DFT results

strained cells' levels (r2SCAN, without spin-orbit coupling) run on AlInCu2Se4 (I-4) finished: conduction-band deformation potential = 5.3 eV
r²SCAN run on GaZn3Y4 (Pmm2) finished: bulk elastic modulus = 65 GPa
r²SCAN run on InCdAsS (R3m), (01-15) surface plane (remark: may be polar) finished: surface energy σ = 0.7 J/m^2
HSE06 run on Cd4SeS3 (R3m) finished: net magnetization = 0.0 μ_B/atom